Calculated properties

According to r2SCAN meta-GGA, Sc4N2O3 in C2/m has an average distance from Sc to its 3 nearest neighbors of 2.086 Å. According to r2SCAN meta-GGA, Y3Sc5O4 in C2 has an average distance from Sc to its 3 nearest neighbors of 2.271 Å and an average distance from Y to its 3 nearest neighbors of 2.353 Å.